Formula	Case	Method	Remark	Result
bare W(110) surface	reaction Mo(NtBu)2(NMe2)2 → Mo(NtBu)2(NMe2)* + NMe2* (Mo(NtBu)2(NMe2)2 = bis(tert-butylimido)bis(dimethylamido)molybdenum) at a full inhibitor layer of (dimethylamino)trimethylsilane (bound by SiMe3(NMe2) → SiC5H14N* + ½ H2; 2.0 per nm²), lateral cell area: 1.48 nm²	optB88-vdW//r²SCAN+rVV10	not checked against measurements; an unconfirmed saddle; its electronic state is in doubt; the inhibitors move aside, over an unknown barrier	activation barrier (from the adsorbed state) 2.60 eV
hydroxylated α-Al2O3(0001), with 5.1 terminal OH and 5.1 bridging OH per nm²	reaction O-H* + HfCl4 → O-HfCl3* + HCl (first ligand exchange), periodic cell with a 1.37 nm² cross section	r²SCAN+rVV10	this method missed its lab check on barriers; a higher saddle may lie on the way; other bonds change too	activation barrier (from the adsorbed state) 1.48 eV; overall barrier (largest rise from any state to a later one, desorption included) 1.55 eV